Simulation summary

| compound | symmetry | theory | result |
|---|---|---|---|
| uranium silicide (USi) | Pnma | GGA-PBE | largest atomic moment 1.66 μB; magnetisation 0.00 T; size of the spin polarisation at Fermi level 0.0 %; lead of parallel spins over the best other order -15 meV per magnetic atom |
| CoAlSb2Se6 | P21/m | HSE | theoretical least direct gap 1.44 eV |